[RPBE on rescaled r2SCAN geometries] cubic Mo (Im-3m), C_i–S_Mo defect pair, 108-site supercell, pair distance 1.77 Å, no shared host neighbors, C coordinated to 5 Mo (remark: not checked against measurements; the interaction reaches far, so further shells and periodic images may matter): binding energy (positive if they attract) = 0.787 eV